First-principles data

At the r²SCAN level, the (100) surface of GdRuPdSi2 (I-4m2) (6.1 Å film) (remark: doubtful: it includes the strain energy of another functional's geometry) shows a surface formation energy of 1.94 J m⁻².